{"formula": "Mo3TlTe3 (0001)", "sg": "P63/m", "case": "9.2 Å thick film", "xc": "DFT (PBE)", "surface energy [J/m²]": 0.72}
{"formula": "HfNiSi", "sg": "F-43m", "case": "(110) surface, 10.1 Å film", "xc": "RPBE", "remark": "doubtful: it includes the strain energy of another functional's geometry", "surface energy [J/m²]": 2.13}